Computed values

| crystal | symmetry | case | method | result |
|---|---|---|---|---|
| K3BrI2 | P-3m1 | (10-10) surface, 17.2 Å film | GGA-PBE | mean distance to the nearest neighbour 3.373 Å; distance between the film's outermost nuclei 16.32 Å; shortest distance between two atoms 3.135 Å |
| MnB | - | (001)-oriented film, about 8 Å thick, with Fe for the outermost Mn | GGA-PBE | mean distance to the nearest neighbour 1.932 Å; height between the outermost atoms 6.941 Å; distance from a replaced site to the nearest atom of the rest of the film 2.082 Å |
| ordered Ta0.5Nb0.5C | #123 | (110) face, 6.7 Å film | GGA-PBEsol | mean distance to the nearest neighbour 2.149 Å; distance between the film's outermost nuclei 4.617 Å; shortest distance between two atoms 2.069 Å |
| ordered GaP0.5As0.5 | #156 | (11-20) face, 3.9 Å film | GGA-PBEsol | mean distance to the nearest neighbour 2.315 Å; distance between the film's outermost nuclei 2.544 Å; shortest distance between two atoms 2.285 Å |